Computed values

r2SCAN meta-GGA run on Ca4ZnIn (space group C2/c) finished: interband ε2 (3 eV) = 4.0, interband ε2 (5 eV) = 3.6
r2SCAN meta-GGA run on HfNb2Mo2 (space group Cmcm) finished: interband ε2 (0.5 eV) = 106, interband ε2 (0.75 eV) = 52, interband ε2 (1 eV) = 37, interband ε2 (1.25 eV) = 27, interband ε2 (1.5 eV) = 21, interband ε2 (2 eV) = 24
r2SCAN+rVV10 run on CaSnSe2 (space group P4/mmm) finished: interband ε2 (0.5 eV) = 5.1, interband ε2 (0.75 eV) = 6.3, interband ε2 (1 eV) = 8.7, interband ε2 (1.25 eV) = 12, interband ε2 (1.5 eV) = 16, interband ε2 (2 eV) = 18
r2SCAN meta-GGA run on Mg4PdGa (space group I422) finished: interband ε2 (0.5 eV) = 115, interband ε2 (0.75 eV) = 85, interband ε2 (1 eV) = 54, interband ε2 (1.25 eV) = 38, interband ε2 (1.5 eV) = 22, interband ε2 (2 eV) = 16
r2SCAN meta-GGA run on LaAu2In (space group P63/mmc) finished: interband ε2 (3 eV) = 10, interband ε2 (5 eV) = 7.1
r2SCAN meta-GGA run on MgPd3Zn3 (space group R-3m) finished: interband ε2 (0.5 eV) = 92, interband ε2 (0.75 eV) = 66, interband ε2 (1 eV) = 38, interband ε2 (1.25 eV) = 28, interband ε2 (1.5 eV) = 18, interband ε2 (2 eV) = 7.9
r2SCAN meta-GGA run on BaCaMg2In4 (space group R-3m) finished: interband ε2 (3 eV) = 9.4, interband ε2 (5 eV) = 3.3
r2SCAN+rVV10 run on BaGeP (space group P21/m) finished: interband ε2 (3 eV) = 5.9, interband ε2 (5 eV) = 8.8
r2SCAN meta-GGA run on Ni12GaSb3 (space group P4/mmm) finished: interband ε2 (0.5 eV) = 29, interband ε2 (0.75 eV) = 50, interband ε2 (1 eV) = 52, interband ε2 (1.25 eV) = 52, interband ε2 (1.5 eV) = 47, interband ε2 (2 eV) = 20
r2SCAN meta-GGA run on Ni2RhPt (space group I4/mmm) finished: interband ε2 (0.5 eV) = 84, interband ε2 (0.75 eV) = 55, interband ε2 (1 eV) = 44, interband ε2 (1.25 eV) = 42, interband ε2 (1.5 eV) = 36, interband ε2 (2 eV) = 25
r2SCAN meta-GGA run on Sr2PdAg2 (space group C2/m) finished: interband ε2 (3 eV) = 6.5, interband ε2 (5 eV) = 2.6
r2SCAN meta-GGA run on Sc4NiZnGa2 (space group R-3m) finished: interband ε2 (3 eV) = 15, interband ε2 (5 eV) = 8.2
r2SCAN meta-GGA run on Ca2Ir4PtB4 (space group Fmmm) finished: interband ε2 (3 eV) = 11, interband ε2 (5 eV) = 8.1
r2SCAN meta-GGA run on La2MgAu3Ge4 (space group P-4m2) finished: interband ε2 (0.5 eV) = 62, interband ε2 (0.75 eV) = 33, interband ε2 (1 eV) = 19, interband ε2 (1.25 eV) = 22, interband ε2 (1.5 eV) = 21, interband ε2 (2 eV) = 21
r2SCAN meta-GGA run on VWCr (space group I4mm) finished: interband ε2 (0.5 eV) = 60, interband ε2 (0.75 eV) = 54, interband ε2 (1 eV) = 43, interband ε2 (1.25 eV) = 37, interband ε2 (1.5 eV) = 30, interband ε2 (2 eV) = 27
r2SCAN meta-GGA run on Sc2PdCuIn4 (space group Amm2) finished: interband ε2 (0.5 eV) = 26, interband ε2 (0.75 eV) = 41, interband ε2 (1 eV) = 35, interband ε2 (1.25 eV) = 33, interband ε2 (1.5 eV) = 29, interband ε2 (2 eV) = 20